Ir interstitial in a-GeSe2, charge -1 e, most stable site in each amorphous cell, cell-averaged by r2SCAN (remark: a learned potential made the glass; the guest binds to a flaw of the glass in some cells) => q_Bader(Ir) -0.09 e, N↑ − N↓ 0.0 Bohr magnetons
first transition state in the aqueous cleavage of the Si-N bond of SiF2-NH in the ring SiF2NH(SiH2NH)3 (a cluster model of silicon nitride) by OH⁻, 3 further explicit waters, etchant at 1 mol/L, associative path; at this point: Si-O forms by B3LYP-D4/C-PCM => internuclear distance of the scissile Si–N bond to the leaving group 1.700 Å, absolute value of the imaginary frequency 51 cm-1, forming Si–O bond distance 2.696 Å, ∠(forming bond, bond to LG) 77 degrees
3C-CSi in F-43m, #216, nearest-neighbor V_Si–C_Si pair, lowest-energy configuration for each charge state by DD-r2SCAN (remark: the spin is unsure; not checked against measurements) => lowest principal value of the force dipole tensor at defect charge q = -1, Fermi level at the top of the valence band (positive when it dilates the crystal) -14.3 eV, intermediate principal value of the elastic dipole tensor (positive = expansive) for charge state -1, Fermi level at the VBM -12.0 eV, maximum principal elastic dipole, charge -1, E_F − E_VBM = 0 (positive for expansion) -5.6 eV
zinc-blende CdS, Ni_i defect by r2SCAN with HSE06 band edges (remark: a lower state may be missing; a further charge may be stable) => most positive stable charge 2 e, minimum stable charge q_min 0.00 e
low quartz (O2Si), nearest-neighbor Sn_Si–Ga_Si pair, charge 0, spin 1/2, about C1 symmetry, nucleus: O with 1 Si at 1.60 Å and 1 Ga at 1.78 Å, 2.68 Å from the atom with the most spin by HSE06 => ¹⁷O A-tensor eigenvalue of smallest magnitude 0.23 MHz, ¹⁷O A-tensor eigenvalue of intermediate magnitude 0.46 MHz, ¹⁷O principal hyperfine coupling constant (largest in magnitude) -34.0 MHz, core-polarization contribution to the ¹⁷O isotropic hyperfine coupling constant 9.26 MHz
Al(CH3)2Cl_ads → Al(CH3)Cl_ads + CH3_ads on the Al/Rh-terminated (110) face of RhAl (areal density of preadsorbed Rh = 15.8 nm⁻²), periodic surface cell of 1.01 square nanometres by optB88-vdW//rev-vdW-DF2 (remark: the same calculation in rev-vdW-DF2 missed its lab check on clean surfaces' barriers; no saddle, as the path falls straight to the products; the top lies below the separated reactants or products) => E_max(proposed path) − E(gas-phase reactant) -2.44 eV
hexagonal GaN, nearest-neighbor Zn_Ga–Mg_Ga pair, charge -1, spin 1/2, about C1 symmetry, nucleus: N with 3 Ga at 1.92 to 1.94 Å and 1 Zn at 2.01 Å, 3.15 Å from the atom with the most spin by HSE06 => ¹⁴N Fermi contact hyperfine constant 10.8 MHz, nitrogen-14 anisotropic hyperfine parameter (A∥ − a)/2 6.71 MHz, e²Qq/h (¹⁴N) 0.64 MHz, EFG asymmetry (V_xx − V_yy)/V_zz 0.55, integrated spin magnetization in the atom's Voronoi volume 0.128 electrons, integrated s spin density inside the atomic PAW sphere 0.005 electrons
HfO4Zr in Pc, #7, nearest-neighbor Ta_Hf–N_O pair, polar orthorhombic phase, Hf and Zr in alternate (001) planes, charge 0, on the O site with 2 Hf at 2.13 to 2.25 Å and 2 Zr at 2.13 to 2.26 Å, atom: Zr with 6 O at 2.05 to 2.28 Å and 1 N at 2.12 Å, 2.1 Å from the defect by PBEsol ΔSCF on r2SCAN geometries (remark: such values missed their lab check, which had only other elements) => Zr 3d core-electron binding energy shift (ΔCEBE) relative to the pristine lattice -0.36 eV
C-type O3Y2, F_O defect, net magnetization 1 μB (q = 0), 0 μB (q = -1), metastable geometry for q = 0 by HISS (remark: it has rearranged away from the named sites; such values missed their lab check) => vertical transition energy for radiative electron capture, initial charge state 0 0.23 eV, vertical optical ionization energy, electron to the conduction band, initial charge state -1 1.96 eV
wurtzite AlN in P63mc, Be on Al's site next to Ca on Al's site, in its lowest form at each charge by r2SCAN (remark: the pair may not be bound; not checked against measurements) => relaxation volume in charge state -2 with the Fermi level at the valence band maximum 8.7 Å3, relaxation volume in charge state -2 with the Fermi level at the conduction band minimum -4.8 Å3, dE_f/dε_∥ ((001) biaxial strain, tension positive, charge state -2, E_F = E_VBM) -426 meV/%, first derivative of the defect formation energy with respect to tensile strain, [100] uniaxial stress, q = -2, Fermi level pinned at the top of the valence band -152 meV/%
corundum (Al2O3), nearest-neighbor Ge_Al–Ca_Al pair, charge -1, spin 1/2, about C3 symmetry, nucleus: O with 4 Al at 1.82 to 2.00 Å, 4.23 Å from the atom with the most spin, mean of 3 alike by r2SCAN on HSE06 geometries (remark: this charge is never the stable one; in a test radical the isotropic part was over 25% off the all-electron value) => ¹⁷O Fermi contact term -6.83 MHz, axial component of the ¹⁷O hyperfine tensor, (A∥ − A_iso)/2 -0.84 MHz
GaInO4Zn in R3m, #160, P_In defect, ordered model, q = +2, n_def = 1×10²⁰ cm⁻³, without phonon-carrier scattering by PBEsol (partly with r2SCAN force constants) + T-matrix and Boltzmann transport (remark: the same calculation in r2SCAN missed its lab check on dopants that give free carriers; the real, disordered material conducts heat much less well) => mean phonon-defect scattering rate at 3 THz (mass perturbation only) 11 ns⁻¹
In-Ga-O in the amorphous phase (In:Ga at. ratio 1:2), Ga atom (bonded to 4 O; 3.16 Å from the defect) at interstitial H (charge -1; as a hydroxyl; nearest metals Ga at 2.5 Å, Ga at 2.6 Å, In at 2.8 Å, In at 3.0 Å and In at 3.1 Å) by LAK on r2SCAN geometries (remark: such values missed their lab check; a learned potential made the glass; metals trap two of the electrons, and in HSE06 such forms are almost never as stable as charge +1; includes a lasting rearrangement of the glass) => ⁷¹Ga C_Q 17.1 MHz
Ta in P4_2/mnm, #136, diffusion of interstitial Fe by optB86b-vdW on r2SCAN geometries (remark: not checked against measurements; activation energies built on it missed their lab check) => barrier to long-range 3D migration 1.26 eV
P42/nmc-phase ZrO2 whose cation sites are 6.25% Tm and whose O sites are 1.56% vacant, the vacancies compensating the dopant, zero stress, one Zr30Tm2O63 special quasirandom structure (SQS) by r2SCAN+rVV10 => mass density 6.299 g/cc, effective frequency of the polar lattice vibrations 227 cm-1
CdMg3Te4 in P-43m, #215, Ru_Mg defect, ordered phase of the alloy by r2SCAN+rVV10 => Bader charge on Ru for defect charge state q = +2 0.18 e, Bader charge on Ru for defect charge state q = +1 0.22 e, Bader charge on Ru for defect charge state q = -1 0.15 e
InAlP2 (space group P-4m2) in which Mg replaces 3.12% of the In atoms (3.4×10²⁰ cm⁻³), chemically ordered alloy, periodic neutral impurities, r2SCAN lattice of the undoped host, spin-orbit coupling neglected by LAK on r2SCAN geometries (remark: not checked against measurements) => E_V(doped) − E_V(undoped) with the host cores aligned 0.030 eV, retained spectral weight at the valence band maximum (VBM) 97 %, Mg contribution to the valence band maximum 0.3 %, ΔE_CBM (doped minus undoped, host cores aligned) 0.030 eV, Bloch spectral weight of the CB edge 99 %, Mg character of the CBM 0.2 %
otherwise bare β2(2×4)-reconstructed GaAs(001) surface, reaction SH* → S* + H* (decomposition of an adsorbed fragment; the group's H moves to a surface As atom that is three or more bonds from its site, and its S atom bonds to a surface Ga atom that is two bonds from its site) at a threefold atom at the trench's edge and the dimer atom that it bears (Ga-SH and As-H), 2.55 nm² simulation cell by rev-vdW-DF2//r2SCAN+rVV10 (remark: r2SCAN+rVV10 missed its lab check on barriers) => activation energy E_a 0.83 eV, barrier for the reverse reaction 0.12 eV
the second transition state in the aqueous cleavage of the Zn-Se bond of Zn(OH)(H2O)2-SeH (a cluster model of ZnSe) by H3PO4, 3 further explicit waters, etchant at 1 mol/L, a path on which the metal first binds the new group; at this point: Zn-Se breaks by B3LYP-D4/C-PCM => internuclear distance of the scissile Zn–Se bond to the leaving group 3.440 Å, absolute value of the imaginary frequency 45 cm-1
clean Ru(0001), C atom (bonded to N and 3 C; C-N 1.47 Å, C-C 1.53 Å) of intact adsorbed Mo(NtBu)2(NMe2)2, areal coverage of 0.63 per square nanometer by r2SCAN ΔSCF on r2SCAN+rVV10 geometries (remark: not checked against measurements; partly dissociated, with a bond stretched by over 18%) => core-level C 1s binding-energy shift (relative to C bonded to N and 3 C in gaseous Mo(NtBu)2(NMe2)2, after adding the adsorbate-free surface's work function) 0.07 eV, initial-state part of the C 1s shift (relative to C bonded to N and 3 C in gaseous Mo(NtBu)2(NMe2)2, after adding the adsorbate-free surface's work function) 1.92 eV, final-state (screening) part of the C 1s shift (relative to C bonded to N and 3 C in gaseous Mo(NtBu)2(NMe2)2, after adding the adsorbate-free surface's work function) -1.85 eV
TiC(100)-supported Bi_5 cluster (bare support), no reaction with the surface by PBEsol (remark: the same calculation in r2SCAN+rVV10 missed its lab check; a larger cell may hold a lower, longer shape) => energy of the heaped or upright form relative to the flat-lying form 1.19 eV
wurtzite BeO, P_Be defect, charge +1, defect conc. 1E20 cm-3, w/o free-carrier scattering by r2SCAN + T-matrix and Boltzmann transport (remark: this method missed its lab check on dopants that give free carriers) => mean phonon-defect scattering rate at 3 THz (mass perturbation only) 0.34 ns⁻¹, mean phonon-defect scattering rate at 4 THz (mass perturbation only) 1.3 ns⁻¹, mean phonon-defect scattering rate at 6 THz (mass perturbation only) 12 ns⁻¹, mean phonon-defect scattering rate at 8 THz (mass perturbation only) 90 ns⁻¹, mean phonon-defect scattering rate at 12 THz (mass perturbation only) 53 ns⁻¹, mean phonon-defect scattering rate at 16 THz (mass perturbation only) 76 ns⁻¹
diamond-cubic Ge in Fd-3m, N on Ge's site next to interstitial O, at the measured lattice, charge 0, spin 1/2, about C1 symmetry, nucleus: Ge with 4 Ge at 2.45 Å, 4.03 Å from the atom with the most spin, the higher in isotropic coupling's size of 2 such by DD-PBE0 on HSE06 geometries (remark: the isotropic part lacks core polarization) => a_iso(⁷³Ge) -14.8 MHz, anisotropic ⁷³Ge hyperfine coupling constant b (A∥ = a + 2b) -1.75 MHz
monoclinic HfO2 in P21/c, Mg on Hf's site next to interstitial Cu, charge 0, spin 1/2, about C1 symmetry, nucleus: O with 1 Cu at 1.95 Å and 3 Hf at 2.14 to 2.22 Å, 1.95 Å from the atom with the most spin by r2SCAN on HSE06 geometries => quadrupolar coupling constant χ of oxygen-17 -3.23 MHz, integrated spin magnetization in the atom's Voronoi volume 0.095 electrons
MgSiO3 glass, reaction Si-O + H2 → Si-H + H-O of one molecule with one Si-O bond, mean value for 3 representative bonds by rev-vdW-DF2 on r2SCAN+rVV10 geometries (remark: barely checked against measurements; a learned potential made the glass; probably about 0.2 eV too low, to judge by coupled cluster on molecules; the search is unsure in glasses with a metal; at some sites a higher saddle may lie on the way; at some sites it includes the molecule's move from another atom, where it may react more easily) => barrier to reaction from the molecule's energetically most favourable state beside the bond 1.98 eV
interstitial C at the Σ5 (210)[001] symmetric tilt grain boundary in fcc Cu, boundary area 0.14 nm² per carbon atom, laterally clamped tension normal to the boundary at 0 K, bicrystal with 30 sites, least width 3.6 Å, boundary spacing 12 Å, clean bicrystal length as gauge length, tension counted positive by r2SCAN (remark: not fully relaxed) => normal stress under 24% tensile strain 12.6 GPa
an N vacancy near the interface of Si3N4 on the polar faces of Al0.25Ga0.75N, 3.9 Å into the Al0.25Ga0.75N from interface 1, the metal face, (0001), of Al0.25Ga0.75N against Si3N4, total charge +1, reaction: the N vacancy + H2 → 2 H on its cations by r2SCAN (remark: one path at one site in one model; not checked against measurements) => energy barrier from the initial state to the transition state 0.15 eV, reverse energy barrier 2.34 eV, total-energy change from initial to final state -2.19 eV
Cu substituting for Mo at the coincidence interface of tetragonal MoSi2(110) with bcc Ta(110), one impurity atom per 1.06 nm², near-coincidence match of 3:7 surface cells, in-plane rotation 24.7°, misfit accommodated by straining the tantalum 1.4% and -3.1% by PBEsol (remark: the same calculation in r2SCAN missed its lab check; an idealized interface, with no sites tried inside the Ta; the conductor would break within itself first) => Rice-Wang change in work of separation per solute atom, solute on the Ta fracture surface (negative if embrittling) -0.05 eV
SiBr2CH3 on Si-terminated Mo5Si3(110) by rev-vdW-DF2 => shortest Si-Mo distance (adsorbate Si, surface Mo) 2.50 Å, shortest Br-Mo distance (adsorbate Br, surface Mo) 2.76 Å, adsorbate C–H bond length 1.10 Å, adsorbate C–Si bond length 1.88 Å, longest Si-Br bond length in the adsorbate 2.39 Å
carbon-doped GaP (F-43m) with a dopant concentration of 3.9×10²⁰ atoms/cm³ (1.56% of the phosphorus replaced), regularly spaced neutral dopants, constrained to the pristine r2SCAN cell, no SO coupling by TASK on r2SCAN geometries (remark: not checked against measurements) => conduction valley offset ΔE_L from the band edge (undoped host) 0.232 eV, L-valley energy relative to the conduction band edge (doped minus undoped) -0.031 eV, E_c(Γ) − E_CBM in the undoped host 0.797 eV, doping-induced shift of the Γ valley relative to the conduction band edge -0.073 eV
first intermediate along the pathway for aqueous Ti–O cleavage by H3PO4 in TiO2 modeled as the Ti(OH)3-OTi(OH)3 cluster, no further explicit waters, etchant at 1 mol/L, a path on which the metal first binds the new group; at this point: with the bond whole and a new group other than water on the metal by B3LYP-D4/C-PCM => internuclear distance of the scissile Ti–O bond to the leaving group 1.778 Å
reaction AlH(Cp)* → AlH* + (Cp)* on Al/Ir-terminated IrAl(110) by harmonic transition-state theory on r2SCAN+rVV10//rev-vdW-DF2 (remark: the same calculation in rev-vdW-DF2 missed its lab check on barriers; an adsorbate's ring lies on the surface, and has nearly left its metal; only an estimate, as no saddle converged) => log10 of the forward rate coefficient in s⁻¹ at 200 °C 4.3, log10 of the forward rate coefficient in s⁻¹ at 300 °C 5.9, log10 of the forward rate coefficient in s⁻¹ at 400 °C 7.1